compound; symmetry; case; method; lattice constant a [Å]; lattice constant b [Å]; lattice constant c [Å]; density [g/cm³]; mean distance to the nearest neighbour [Å]; shortest distance from Nb to its first shell of neighbours [Å]
Ta5NbN6; Cm, no. 8; +3% uniaxial strain along [100]; PBEsol; 10.36; 5.764; 5.184; 13.14; 2.082; 2.164